Calculated properties

Task: estimate the PET-OMat-S (machine-learned potential) result for Na2ZnMnCl6 (R3).
Answer: softest optical mode frequency at q = 0 (negative if unstable) 67.11 cm^-1

Q: What does SevenNet-l3i5 (machine-learned potential) give for Fe4Ni2GaSn (P-4m2) (remark: doubtful: it relaxed to a cell whose proportions differ from the given one's by over 8%)?
A: The softest optical mode frequency at q = 0 (negative if unstable) is 90.71 cm^-1.

Q: What does DFT (r2SCAN) give for ordered In0.5Al0.5Sb (R3m) (+1% biaxial strain parallel to (0001))?
A: The softest optical mode frequency at q = 0 (negative if unstable) is 42.85 cm^-1.

Q: What does DFT (PBEsol) give for NaC9H7O7 (P-1) (-1% [001] uniaxial strain)?
A: The softest optical mode frequency at q = 0 (negative if unstable) is 54.81 cm^-1, the average high-frequency dielectric constant is 2.695 and the zero-frequency electronic refractive index (directional average) is 1.642.